Computed values

clean (111) surface of copper, Nb atom (bonded to 5 F, and to Cu of the surface) of intact adsorbed NbF5, coverage 1.14 per nm² by r²SCAN ΔSCF on r²SCAN+rVV10 geometries (remark: its lab check passed, but had no case like this; its calibration, in a metal, may not carry over; less sure for a transition metal in a compound) -> core-level Nb 3d5/2 binding energy (from the Fermi level, calibrated to one measured line) 207.20 eV